Simulation summary

r²SCAN+U gives Cu2PuO4 (#88) a total magnetic moment per atom of 0.00 Bohr magnetons per atom. r²SCAN+rVV10 predicts that ZnAlNOF6 (#74) has a total magnetic moment per atom of 0.00 Bohr magnetons per atom. r2SCAN gives NdPdSn (P-62m) (remark: 4f moments left out) a total magnetic moment per atom of 0.00 Bohr magnetons per atom. r²SCAN+rVV10 predicts that LiW2O4IBr4 (#2) has a total magnetic moment per atom of 0.00 Bohr magnetons per atom. r2SCAN predicts that MgGeTeO6 (P312) has a total magnetic moment per atom of 0.00 Bohr magnetons per atom. r2SCAN gives CaPtGe (#198) a total magnetic moment per atom of 0.00 Bohr magnetons per atom. r2SCAN predicts that SnSbSe3 (#164) has a total magnetic moment per atom of 0.00 Bohr magnetons per atom. r2SCAN predicts that Sr4IrO6 (#167) (remark: the magnetic order is undecided) has a total magnetic moment per atom of 0.09 Bohr magnetons per atom. r2SCAN gives wurtzite-stannite Cu2CdGeS4 (Pmn21) a total magnetic moment per atom of 0.00 Bohr magnetons per atom. r2SCAN gives MgAl2SiAs4 (#82) a total magnetic moment per atom of 0.00 Bohr magnetons per atom. HSE06 gives SmPaO4 (#123) (remark: 4f moments left out) a total magnetic moment per atom of 0.00 Bohr magnetons per atom. PBEsol gives Cs2Ag3 (#71) a total magnetic moment per atom of 0.00 Bohr magnetons per atom. r²SCAN+rVV10 predicts that K2AuAsS4 (P21/m) has a total magnetic moment per atom of 0.00 Bohr magnetons per atom. r2SCAN gives Ga6ON5 (#156) a total magnetic moment per atom of 0.00 Bohr magnetons per atom. r2SCAN predicts that YZr3Mn4Fe16 (#215) has a total magnetic moment per atom of 2.07 Bohr magnetons per atom. r2SCAN predicts that LuNb5C6 (#12) has a total magnetic moment per atom of 0.00 Bohr magnetons per atom.